Calculated properties

[LAK on r2SCAN geometries] a-GaZnO (Ga:Zn = 2:1), Ga atom (neighbours O at 1.84, 1.85 and 1.88 Å; H at 1.54 Å; nearest metal Zn at 3.11 Å; 1.54 Å from the defect) at interstitial H (charge -1; as H on metal; nearest metals Ga at 1.5 Å, Ga at 2.6 Å, Ga at 2.8 Å, Ga at 3.1 Å and Zn at 3.1 Å) (remark: such values missed their lab check; a learned potential made the glass; usually not the lowest form at this charge; includes a lasting rearrangement of the glass): C_Q(⁷¹Ga) = -22.1 MHz, asymmetry parameter η of the electric field gradient tensor = 0.20
[DFT-PBEsol] hexagonal AlN (layered, basal planes fixed flat) with site occupancies of 2.08% Ca (cation) and 2.08% O (anion), zero stress, one Al47CaN47O special quasirandom structure (SQS) (remark: not checked against measurements): lattice parameter a = 3.311 angstrom, lattice parameter c = 4.168 angstrom
[HSE06 ΔSCF on r2SCAN geometries] amorphous InGaZnO4 (cooled at 270 K/ps), O atom (of those within 4 Å) whose 1s level changes most at an O vacancy (charge +2) (remark: not checked against measurements; a learned potential made the glass; some sites aren't minima in HSE06; some sites include a lasting rearrangement of the glass): site-to-site variation (1σ) in the O 1s core-level shift across 34 sites = 0.58 eV
[rev-vdW-DF2] the reaction HfCp2* → Hf(cyclo[CCHCHCHCH])(Cp)* + H* on Si-terminated HfSi(210) (axes b < c < a) (remark: this method puts whole depositions too far uphill): reaction energy with each species adsorbed separately = -0.56 eV